Calculated properties

B4 Cr1 [Immm, No. 71], (110)-oriented surface, terminated by 2 B, with Cr beneath by r2SCAN meta-GGA -> E$_{vac}$ − E$_F$ 5.33 eV
rock-salt YSb [Fm-3m], (110) surface, ending in YSb over YSb by r2SCAN+rVV10 -> E$_{vac}$ − E$_F$ 4.06 eV
Ga3 Pd2 Y1 [P6/mmm, No. 191], (10$\bar{1}$0)-oriented surface, Pd-terminated, with 2 Ga beneath by r2SCAN meta-GGA -> E$_{vac}$ − E$_F$ 4.40 eV
NbPd2 [Immm], (011) surface, ending in Pd over Nb by r2SCAN meta-GGA -> E$_{vac}$ − E$_F$ 4.78 eV
L12 MgAg$_3$, (110)-oriented surface, MgAg-terminated, with 2 Ag beneath by r2SCAN meta-GGA -> E$_{vac}$ − E$_F$ 3.50 eV
La2RhBi4 [P-4m2], (100) surface, ending in LaBi2 over LaRhBi2 by r2SCAN+rVV10 -> E$_{vac}$ − E$_F$ 3.86 eV
As2 Mn3 [C2/m, No. 12], (101)-oriented surface, terminated by half a layer of Mn, with half a layer of Mn, As, As, 2 Mn, half a layer of Mn, half a layer of Mn and As beneath by r2SCAN meta-GGA -> E$_{vac}$ − E$_F$ 3.91 eV
Ga4 Li1 Y1 [P$\bar{6}$m2, No. 187], (0001)-oriented surface, terminated by half a layer of Li, with Ga beneath by r2SCAN meta-GGA -> E$_{vac}$ − E$_F$ 3.36 eV
Ga2 Y1 [P6/mmm, No. 191], (10$\bar{1}$0)-oriented surface, terminated by half a layer of Y, with Ga beneath by r2SCAN meta-GGA -> E$_{vac}$ − E$_F$ 3.08 eV
Eu1 Ge2 Ru2 [I4/mmm, No. 139], (001)-oriented surface, terminated by half a layer of Eu, with Ge beneath by r2SCAN meta-GGA -> E$_{vac}$ − E$_F$ 2.54 eV
LaPtGa2Ge [I4mm], (001) surface, ending in Pt over 2 Ga by r2SCAN meta-GGA -> E$_{vac}$ − E$_F$ 4.77 eV
filled skutterudite LaFe$_4$P$_{12}$, (110)-oriented surface, P-terminated, with 2 P beneath by r2SCAN meta-GGA -> E$_{vac}$ − E$_F$ 4.59 eV
Ba4O3 [P-43m], (100) surface, ending in half a plane of O over 2 Ba by r2SCAN+rVV10 -> E$_{vac}$ − E$_F$ 2.59 eV
Au1 La2 Pd3 Sn4 [P$\bar{4}$m2, No. 115], (112)-oriented surface, PdSn-terminated, with La$_2$PdAuSn$_2$ beneath by r2SCAN meta-GGA -> E$_{vac}$ − E$_F$ 4.01 eV
type-I clathrate Ba$_4$Si$_{23}$, (110)-oriented surface, BaSi-terminated, with Si beneath by r2SCAN meta-GGA -> E$_{vac}$ − E$_F$ 2.96 eV
Rh1 Si3 Y2 [P6$_3$/mmc, No. 194], (0001)-oriented surface, terminated by 4 Y, with Rh beneath by r2SCAN meta-GGA -> E$_{vac}$ − E$_F$ 3.59 eV